First-principles data

r2SCAN meta-GGA run on Cu3O5B (space group #14) finished: elastic constant C11 = 77.5 GPa, elastic constant C12 = 48.9 GPa, elastic constant C13 = 57.5 GPa, elastic constant C22 = 302 GPa, elastic constant C23 = 59.2 GPa, elastic constant C33 = 219 GPa
r2SCAN meta-GGA run on Sc6SbSe3 (space group P21/m) finished: elastic constant C44 = 50.1 GPa, elastic constant C55 = 19.2 GPa, elastic constant C66 = 46.3 GPa, elastic constant C15 = -7.3 GPa, elastic constant C25 = -1.4 GPa, elastic constant C35 = -13.1 GPa
r²SCAN+U run on V2LuO6 (space group #2) finished: elastic constant C45 = 16.1 GPa, elastic constant C46 = 8.0 GPa, elastic constant C56 = -4.4 GPa
r2SCAN meta-GGA run on KYb(BH4)4 (space group C2/c) finished: elastic constant C11 = 16.0 GPa, elastic constant C12 = 2.5 GPa, elastic constant C13 = 5.2 GPa, elastic constant C22 = 11.0 GPa, elastic constant C23 = 1.8 GPa, elastic constant C33 = 10.3 GPa
r2SCAN meta-GGA run on TaNb2Rh (space group Ama2) finished: elastic constant C44 = 158 GPa, elastic constant C55 = 77.1 GPa, elastic constant C66 = 77.2 GPa
r2SCAN meta-GGA run on Au3PdLa2 (space group #25) (remark: elastically unstable) finished: elastic constant C11 = 89.0 GPa, elastic constant C12 = 63.7 GPa, elastic constant C13 = 44.7 GPa, elastic constant C22 = 131 GPa, elastic constant C23 = 120 GPa, elastic constant C33 = 137 GPa
r2SCAN meta-GGA run on ordered SrGa0.5Al0.5 (space group #11) finished: elastic constant C46 = 4.4 GPa
r2SCAN meta-GGA run on Zn3Ag (space group #187) finished: elastic constant C11 = 135 GPa, elastic constant C12 = 79.0 GPa, elastic constant C13 = 72.1 GPa, elastic constant C33 = 173 GPa, elastic constant C44 = 47.1 GPa